Simulation summary

formula, symmetry, theory, lowest optical phonon at the zone centre (negative if imaginary) [cm⁻¹]
Li2TaNbO6, R-3, DFT (PBE), -113.8